First-principles data

Formula & Space group & System & Theory & Result \\
\hline
Fe4CuAl5 intermetallic & #83 & - & r2SCAN & V/N 13 Å3/atom \\
tungsten rhenium carbide (WRe3C2) & #187 & (10-11) face & r2SCAN & surface energy per unit area 3.8 J/m2 \\
lanthanum scandium germanide (La3ScGe3) & #5 & - & r2SCAN & calculated density 5.91 g/cm3; energy relative to competing phases 85 meV/atom; cohesive energy per atom 4.81 eV/atom; density of states at the Fermi level 0.04 per eV per atom \\
gadolinium chromium sulfide (Gd2Cr3S12) & #2 & (001) face & r2SCAN & surface energy per unit area 0.2 J/m2 \\